DFT results

N dangling bond (backed by two Si) with S in place of the N near the interface of nitrided SiO2 on Si(110), 0.2 Å into the Si from interface 2 by DFT-HSE06 (remark: one site in one model; shallow levels aren't counted) => stable charge across the gap of Si 0.00 e
O interstitial near the interfaces of HfO₂ on SiO₂ on Si(110), 0.9 Å into the amorphous SiO2 from interface 3, the second interface of SiO2 with HfO2, bonded to 1 Hf + 1 O + 1 Si at charge 0, bonded to 1 Hf + 1 Si at charge -2 by DFT-HSE06 (remark: one site in one model; shallow levels aren't counted; includes a wider rearrangement of the stack) => stable charge across the gap of Si -2 e
O vacancy with 2 F atoms added near the interface between Si₄O₅N₂ and Si(001), 0.6 Å into the amorphous Si4O5N2 from interface 1 by DFT-r2SCAN (remark: one site in one model; shallow levels aren't counted; its depth differs with its charge) => stable charge across the gap of Si 0.00 e
an O vacancy with added H near the interface of HfO2 on Si(001), 6.5 Å into the amorphous HfO2 from interface 1, the upper (001) face of Si against HfO2 by DFT-r2SCAN (remark: one site in one model; shallow levels aren't counted) => stable charge across the gap of Si 1 e